At the DFT (PBE) level, PbNbS₂ (P6₃/mmc) shows an average volume per atom of 22.6 Å³/atom.

According to rev-vdW-DF2, Sn₃Se₄Te₂ (P3̄m1) has an average volume per atom of 28.1 Å³/atom.

At the DFT (PBEsol) level, YAuO₂ (P3m1) shows an average volume per atom of 15.9 Å³/atom.

At the optB86b-vdW level, titanium mononitride (TiN) (-1.5% biaxial strain parallel to (001)) shows a calculated band gap of 0.00 eV. As measured, unstrained TiN (rock-salt (B1), Fm-3m) has a band gap of 0 eV (a metal, no gap).